Crystal; Space group; Theory; Result
marcasite-type FeP2; Pnnm; DFT (r2SCAN); bulk modulus 188 GPa
In3AsS3; Cm; phonons at Γ and the response to a field (r2SCAN+rVV10); "zero-frequency dielectric constant ε(0) given to AMSET 13.2; effective polar optical phonon energy 18 meV"
CaNd2B15H2; I4/mmm; DFT (r2SCAN); "lowest of the three principal plasma energies 0.55 eV; ωp,mid/ωp,max (principal values) 1; solar-weighted absorptance of a planar surface 49 %; visible light transmission (VLT) at 10 nm film thickness 85 %; Q_LSP (−ε′/ε″) at 633 nm 0.00; reflectance (633 nm) 6 %"
Th2Pa2SnN4Te; P4/mmm; DFT (r2SCAN); E_form -1.8 eV per atom